Compound, Symmetry, Case, Functional, Conduction band minimum below the vacuum level [eV], lab value
gamma-gallium selenide, -, "2D sheet, thickness of 2 layers", revPBE+D3(BJ), 3.78, GaSe (phase not stated): electron affinity = 3.35 eV
Sc₂AlN₃ (100), Cmc2₁, 16.0 Å thick film, PBEsol, 1.84, -